First-principles data

Q: What does PET-MAD-S 1.6 (machine-learned potential) give for ordered Ta0.6Nb0.4Ru (P4/mmm) (under biaxial strain of -3% in the (110) plane) (remark: doubtful: it relaxed to a cell whose proportions differ from the given one's by over 8%)?
A: The volume is 15.4 Å³/atom.

Task: estimate the DFT (PBE) result for Ba2ScNbO6 (P4/mmm).
Answer: volume 14.5 Å³/atom

Q: What does DFT (PBE) give for α-sodium tetrahydridoborate (F-43m)?
A: The volume is 9.7 Å³/atom.

Task: estimate the PET-OMat-S (machine-learned potential) result for PbZnSeTe (R3m).
Answer: volume 29.3 Å³/atom